Relaxed structures from a DFT study of GaAlAs2 (P-4m2) with Zn on 3.12% of the Ga sites (3.4×10²⁰ cm⁻³); ordered alloy, periodic array of neutral dopants, at the undoped r2SCAN lattice

They can include metastable forms, forms that only their symmetry keeps from distorting, and reference structures, such as a clean host or a free molecule. Many lattices were held, and may come from another functional.

A doped cell (32 Al, 64 As, 31 Ga and 1 Zn atoms), relaxed in r2SCAN on the undoped crystal's lattice:
128
Lattice="8.0284 8.0284 11.3381 8.0284 -8.0284 -11.3381 -8.0284 8.0284 -11.3381" pbc="T T T"
As 2.005 0 -18.44
Ga 0 0 -17.018
Ga 4.006 0 -17.014
As 4.014 -2.007 -15.587
As 0 2.007 -15.588
As 4.014 2.007 -15.587
Al 6.02 -2.012 -14.169
Al -2.007 2.009 -14.174
Al 2.007 2.009 -14.174
Al 6.02 2.012 -14.169
As 6.029 -4.02 -12.76
As 2.008 0 -12.761
As 6.024 0 -12.76
As -2.009 4.015 -12.759
As 2.009 4.015 -12.759
As 6.029 4.02 -12.76
Ga 4.024 -4.024 -11.338
Ga 8.028 -4.037 -11.313
Ga 0 0 -11.338
Ga 4.016 0 -11.337
Ga 8.028 0 -11.333
Ga -4.024 4.024 -11.338
Ga 0 4.016 -11.339
Ga 4.024 4.024 -11.338
Ga 8.028 4.037 -11.313
As 8.028 -6.035 -9.921
As 4.015 -2.009 -9.917
As 8.028 -2.006 -9.918
As 0 2.008 -9.915
As 4.015 2.009 -9.917
As 8.028 2.006 -9.918
As -4.02 6.029 -9.916
As 0 6.024 -9.916
As 4.02 6.029 -9.916
As 8.028 6.035 -9.921
Al 6.045 -6.014 -8.516
Al 10.012 -6.014 -8.516
Al 2.009 -2.007 -8.502
Al 6.024 -2.008 -8.504
Al 10.033 -2.008 -8.504
Al 2.009 2.007 -8.502
Al 6.024 2.008 -8.504
Al 10.033 2.008 -8.504
Al -2.012 6.02 -8.507
Al 2.012 6.02 -8.507
Al 6.045 6.014 -8.516
Al 10.012 6.014 -8.516
As 6.018 -4.014 -7.09
As 10.038 -4.014 -7.09
As 2.007 0 -7.088
As 6.02 0 -7.091
As 10.037 0 -7.091
As -2.007 4.014 -7.089
As 2.007 4.014 -7.089
As 6.018 4.014 -7.09
As 10.038 4.014 -7.09
As -2.008 8.028 -7.092
As 2.008 8.028 -7.092
As 6.023 8.028 -7.101
Ga 4.017 -4.011 -5.669
Ga 8.028 -4.013 -5.674
Ga 12.04 -4.011 -5.669
Ga 0 0 -5.658
Ga 4.015 0 -5.664
Ga 8.028 0 -5.669
Ga 12.042 0 -5.664
Ga 0 4.006 -5.663
Ga 4.017 4.011 -5.669
Ga 8.028 4.013 -5.674
Ga 12.04 4.011 -5.669
Ga 0 8.028 -5.669
Ga 4.022 8.028 -5.676
As 4.015 -2.01 -4.248
As 8.028 -2.008 -4.247
As 12.042 -2.01 -4.248
As 0 2.005 -4.237
As 4.015 2.01 -4.248
As 8.028 2.008 -4.247
As 12.042 2.01 -4.248
As 0 6.02 -4.246
As 4.014 6.021 -4.249
As 8.028 6.022 -4.25
As 0 10.036 -4.246
As 4.014 10.036 -4.249
Al 2.014 -1.984 -2.822
Al 6.02 -2.005 -2.834
Al 10.036 -2.005 -2.834
Al 14.042 -1.984 -2.822
Al 2.014 1.984 -2.822
Al 6.02 2.005 -2.834
Al 10.036 2.005 -2.834
Al 14.042 1.984 -2.822
Al 2.008 6.016 -2.831
Al 6.022 6.019 -2.836
Al 10.035 6.019 -2.836
Al 2.008 10.041 -2.831
As 1.994 0 -1.417
As 6.022 0 -1.42
As 10.035 0 -1.42
As 14.063 0 -1.417
As 1.999 4.008 -1.422
As 6.019 4.013 -1.421
As 10.038 4.013 -1.421
As 2.005 8.028 -1.422
As 6.021 8.028 -1.423
As 1.999 12.048 -1.422
Zn 0 0 0
Ga 3.992 0 -0.025
Ga 8.028 0 -0.005
Ga 12.065 0 -0.025
Ga 4.005 4.005 0
Ga 8.028 4.012 -0.001
Ga 4.012 8.028 0.001
As 4.008 1.999 1.422
As 8.028 2.005 1.422
As 12.048 1.999 1.422
As 4.013 6.019 1.421
As 8.028 6.021 1.423
As 4.013 10.038 1.421
Al 6.016 2.008 2.831
Al 10.041 2.008 2.831
Al 6.019 6.022 2.836
Al 6.019 10.035 2.836
As 6.021 4.014 4.249
As 10.036 4.014 4.249
As 6.022 8.028 4.25
Ga 8.028 4.022 5.676
As 8.028 6.023 7.101
